DFT results

Nb3Hf deposited on a-HfO2 by r2SCAN (remark: a learned potential made the glass; this method failed a lab check: effective work function on HfO₂) -> effective work function 3.700 eV
film of a-Nb0.8Mg0.2O1.89N0.21 on 4H-SiC by dielectric-dependent PBE0 (remark: a learned potential made the glass) -> calculated insulator band gap 4.753 eV